Computed values

PdPtSe2O6 (No. 2) | mBEEF (remark: doubtful: it includes the strain energy of another functional's geometry) | energy relative to the composition-weighted average of PdSeO3 and PtSeO3 in their P21/m forms -5.193 meV/atom